Computed values

willemite-II Si3N4 [I-43d], C substituting for N, 1 in 16; r2SCAN+rVV10; calculated maximum gap around the Fermi energy: 2.379 eV; calculated E_gap (HOMO-LUMO): 1.645 eV [measured: undoped Si3N4 (amorphous): band gap = 5.0 eV (298 K)]